First-principles data

r²SCAN+rVV10 gives C₈H₁₀K₂N₂Zn (No. 15) a mean on site force constant (K) of 41 N/m, a mean on site force constant (Zn) of 178 N/m, a mean on site force constant (C) of 675 N/m, a mean on site force constant (N) of 761 N/m and a mean on site force constant (H) of 249 N/m.